DFT results

When the (102) surface of ordered Mg₀.₂₅Hg₀.₅Cd₀.₂₅S (space group #121) (MgHg₂CdS₄ termination above MgHg₂CdS₄) is calculated with r²SCAN+rVV10, the outward displacement of the outermost S atoms relative to the slab centre is 0.17 angstrom, the outward displacement of the outermost Cd atoms relative to the slab centre is -0.49 angstrom, the outward displacement of the outermost Hg atoms relative to the slab centre is -0.47 angstrom and the outward displacement of the outermost Mg atoms relative to the slab centre is -0.42 angstrom. We ran r2SCAN meta-GGA on the (001) surface of Li₂SeO₄·H₂O (space group #4) (H termination above O) and found that its outward displacement of the outermost H atoms relative to the slab centre is -1.22 angstrom. We ran r2SCAN meta-GGA on the (101) surface of Ba2IrO5 (space group Pnma) (ending in 2 O over Ba) and found that its outward displacement of the outermost O atoms relative to the slab centre is -0.06 angstrom. When a random alloy of Ti3Al0.5Ge0.5C2 (space group P63/mmc) is calculated with r2SCAN meta-GGA, the heat of formation is -0.92 eV/atom. We ran r2SCAN meta-GGA on the (101̄0) surface of YZnAl (space group #194) (a half layer of Y termination above ZnAl) and found that its specific surface energy is 1.74 J/m^2. When Mn on Te's site in Te2SeO7 (space group Pmn21) is calculated with r²SCAN+rVV10 with HSE06 band edges (remark: further charges may be stable), the trap level E_t − E_v (−1/0) is 1.95 eV, the trap depth E_c − E_t (−1/0) is 2.60 eV, the trap level E_t − E_v (−2/−1) is 2.43 eV, the trap depth E_c − E_t (−2/−1) is 2.12 eV, the trap level E_t − E_v (−3/−2) is 3.23 eV and the trap depth E_c − E_t (−3/−2) is 1.32 eV. We ran DD-RSH-CAM on H in an interstitial position (Hᵢ) in ordered InAs₀.₈₇₅P₀.₁₂₅ (space group #216) and found that its trap level E_t − E_v (0/+1) is 0.58 eV and its trap depth E_c − E_t (0/+1) is 0.00 eV. We ran r²SCAN+rVV10 with HSE06 band edges on a P-for-Se substitution (P_Se) in In₃AsSe₃ (space group #8) (at (0.68, 0, 0.53) on Wyckoff site 2a, growth optimized to form this defect) (remark: further charges may be stable) and found that its energy of formation for net charge +1 with the electron chemical potential at the VBM is 0.88 eV, its energy of formation for net charge 0 with the electron chemical potential at the VBM is 0.87 eV and its energy of formation for net charge -1 with the electron chemical potential at the VBM is 1.34 eV. We ran HSE06 hybrid DFT on Coᵢ migration in bulk 2H-tungsten diselenide (+1 charge state, unpaired electrons: 2) and found that its 2D migration barrier in the (0 0 1) plane is 0.60 eV. When an electron trapped by its own lattice distortion in Ca₃Al₂As₄ (space group #15) is calculated with r2SCAN meta-GGA (remark: no self-trapped carrier was found), the polaron self-trapping energy is 0.00 eV. We ran r²SCAN+rVV10 with HSE06 band edges on H in an interstitial position (Hᵢ) in NbSeCl₃ (space group #13) and found that its unpaired-spin count for q = +1 is 0.00, its unpaired-spin count for q = 0 is 1 and its unpaired-spin count for q = -1 is 0.00. We ran HSE06 hybrid DFT on Hf migration by the interstitial mechanism in YOF (space group R-3m) (rhombohedral, charge +4) (remark: r2SCAN's barrier changed by +0.34 eV from the smaller supercell to the larger, so it may not be converged in the cell's size; In r2SCAN the search met a form with two or more host atoms on other elements' sites, 3.1 eV under the path's top; The lowest form's or the saddle's largest moves, in the smaller cell and then in HSE06, add up to over 0.8 Å, so HSE06's value is less sure) and found that its 2D migration barrier in the (0 0 1) plane is 3.59 eV. We ran DD-RSH-CAM on the Te vacancy (V_Te) in Bi₃(TeO₆)(BO₃) (space group #173) and found that its trap level E_t − E_v (−2/−1) is 2.27 eV, its trap depth E_c − E_t (−2/−1) is 2.57 eV, its trap level E_t − E_v (−3/−2) is 2.40 eV, its trap depth E_c − E_t (−3/−2) is 2.44 eV, its trap level E_t − E_v (−6/−3) is 2.65 eV and its trap depth E_c − E_t (−6/−3) is 2.20 eV. When Si on B's site in BaHf(BO3)2 (space group R-3c) is calculated with DD-RSH-CAM, the trap level E_t − E_v (0/+1) is 5.15 eV, the trap depth E_c − E_t (0/+1) is 3.53 eV, the trap level E_t − E_v (−1/0) is 5.78 eV and the trap depth E_c − E_t (−1/0) is 2.90 eV. When Zr migration by the interstitial mechanism in BeO (space group P63mc) (wurtzite, charge +2) is calculated with HSE06 hybrid DFT (remark: If the spin changes on the way, to 2 unpaired electrons, the barrier in r2SCAN could be as low as 1.98 eV), the 2D migration barrier in the (0 0 1) plane is 2.03 eV. We ran r2SCAN meta-GGA on the (100) surface of LiBa₂ReN₄ (space group #11) (2 N termination above Ba) and found that its specific surface energy is 0.87 J/m^2. When interstitial H in Tb2Ti2O5S2 (space group I4/mmm) is calculated with r²SCAN with HSE06 band edges (remark: 4f levels left out), the trap level E_t − E_v (−1/+1) is 1.75 eV and the trap depth E_c − E_t (−1/+1) is 0.14 eV. We ran r²SCAN with HSE06 band edges on a Mg-for-Sc substitution (Mg_Sc) in B-type scandium oxide (site multiplicity 4, Wyckoff letter i, coordinates 0.47, 0, 0.18) and found that its trap level E_t − E_v (−1/0) is 0.81 eV and its trap depth E_c − E_t (−1/0) is 4.42 eV. We ran r²SCAN+rVV10 with HSE06 band edges on a Na-for-Ba substitution (Na_Ba) in BaTe (barium telluride) (space group #194) (defect formation energy minimized over growth conditions) (remark: further charges may be stable) and found that its defect formation energy at mid-gap is 0.14 eV. When N vacancy in MgZrN2 (space group R-3m) is calculated with r²SCAN with HSE06 band edges (remark: further charges may be stable), the zero-phonon line for electron capture in charge state +3 is 1.16 eV, the relaxation energy E_rel (electron capture, initial charge +3) is 0.58 eV, the mean phonon energy ħω for electron capture at q = +3 is 58 meV, the lower bound on the HR factor for electron capture at charge +3 is 10.0, the classical nonradiative multiphonon (NMP) barrier for electron capture in charge state +3 is 0.15 eV and the E_em (radiative e⁻ capture, initial charge +3) is 0.58 eV. When the neutral Y vacancy (V_Y) in Y₂CdGe₂ (space group #127) (yttrium-rich environment) is calculated with r2SCAN meta-GGA, the ΔE_f is 3.48 eV. We ran r²SCAN with HSE06 band edges on the O vacancy (V_O) in Zn₃BeO₄ (space group #31) (Wyckoff position 4b at (0.22, 0.68, 0.6)) (remark: further charges may be stable) and found that its FWHM at 300 K of the luminescence from electron capture by a centre of charge +1 is 0.61 eV. When H in an interstitial position neighboring a Nb-for-Ti substitution (Hᵢ–Nb_Ti) in rutile (titanium dioxide) is calculated with HSE06 hybrid DFT (remark: sensitive to the host's soft mode), the total magnetic moment in charge state +2 is 0 Bohr magnetons and the total magnetic moment in charge state 0 is 2 Bohr magnetons. We ran r²SCAN+rVV10 on BaSb₂F₁₂ (barium hexafluoroantimonate) (space group #2) and found that its layer exfoliation energy is 17.5 meV/Å^2, its per-atom exfoliation energy is 28 meV/atom and its single-layer ionization energy (IE) is 11.24 eV. We ran r²SCAN+rVV10 with HSE06 band edges on the Cd vacancy (V_Cd) in Cd₃Te₂Se (space group #9) (Wyckoff position 4a (0.02, 0.42, 0.02)) and found that its unpaired-spin count for q = +2 is 0.00, its unpaired-spin count for q = 0 is 0.00, its unpaired-spin count for q = -1 is 1 and its unpaired-spin count for q = -2 is 0.00. When the neutral S vacancy (V_S) in Zn₄BeS₅ (space group #119) (Wyckoff 2c, x = 0, y = 0.5, z = 0.25, sulfur-rich) is calculated with r2SCAN meta-GGA, the defect formation energy without geometry optimisation is 4.53 eV and the change in net magnetisation is 0.0 Bohr magnetons. When the (101) surface of Zr₅AlPb₂ (space group #140) (Zr termination above Pb) is calculated with r2SCAN meta-GGA, the specific surface energy is 1.57 J/m^2. We ran HSE06 hybrid DFT on the (11̄0) surface of SrVF₆ (space group #2) (F termination above F and F, from the bulk band edges) and found that its electron affinity (EA) is 5.62 eV. We ran r2SCAN meta-GGA on H in an interstitial position neighboring a P-for-Si substitution (Hᵢ–P_Si) in 3C-silicon carbide (space group #216) and found that its trap level E_t − E_v (0/+2) is 0.92 eV. We ran r2SCAN meta-GGA on inverse spinel zinc orthostannate (space group #91) and found that its E_hull is 8 meV/atom, its cohesive energy E_c is 4.24 eV/atom, its ρ is 6.42 g/cm^3 and its E_form (SOC) is -1.725 eV/atom. In the lab, Zn2SnO4 (spinel, Fd-3m) shows a density of 6.393 g/cm³ (X-ray density). When the (001) surface of K₂CuNbS₄ (space group #70) (K termination above 2 S) is calculated with r²SCAN+rVV10, the mean tensile surface stress (τ_11 + τ_22)/2 is 0.1 N/m. When the Sr vacancy (V_Sr) in SrBi₆O₄(PO₄)₄ (space group #2) (defect formation energy minimized over growth conditions) is calculated with r²SCAN with HSE06 band edges (remark: further charges may be stable), the defect formation energy at mid-gap is 0.26 eV.